Calculated properties

## MgTiZn (space group No. 129), substitutional Ca impurity at the Mg site, 1 of 8 replaced
DFT-HSE06 results
density of states within about 0.4 eV of the Fermi level: 0.524 states/eV per atom

## MgB2S4(1 0 0) surface (space group No. 87), 13.5 Å thick
DFT-PBEsol results
ionization potential: 6.11 eV

## Ga3BN3P(11-20) surface (space group No. 156), 6.4 Å thick
r2SCAN+rVV10 results
ionization potential: 5.40 eV

## 1T-PdSe2 (space group No. 164)
PBEsol+DMFT results
largest lasting moment of a d shell in the paramagnet: 0.030 μB
largest instantaneous moment of a d shell: 0.952 μB
mass enhancement of the quasiparticles: 1.034

## CaNiSi2 (space group P63/mmc), (11-20) surface, 5.8 Å film
DFT-PBEsol results
surface energy: 1.28 J/m²

## Ti2TaNi2Al5 (space group P4/mbm), (100) surface, 12.9 Å film
DFT-HSE06 results
work function: 4.05 eV

## Mg3Y2Co2(1 0 0) surface (space group No. 65), 7.4 Å thick
HISS results
remark: doubtful: it includes the strain energy of another functional's geometry
surface energy: 1.21 J/m²

## Y3Rh2In (space group No. 123)
DFT-HSE06 results
calculated band gap: 0.00 eV

## Ta2WMo3N4 (space group No. 99), substitutional C impurity at the N site (site 2 of 4), 1 of 16 replaced
DFT-HSE06 results
substitution energy: 0.93 eV

## MgF2, (110) surface slab, approximately 10 Å thick, with Br on the outermost F sites
HISS results
calculated smallest direct gap: 2.954 eV

## Ta4N5 (space group No. 87), substitutional As impurity at the N site (4-fold site), 1 of 20 replaced
DFT-r2SCAN results
density of states within about 0.4 eV of the Fermi level: 0.257 states/eV per atom

## InGa7As2Sb6 (space group P1), neutral Sb vacancy (site 2 of 6), 32-atom cell
SG4 results
calculated gap between filled and empty levels: 0.000 eV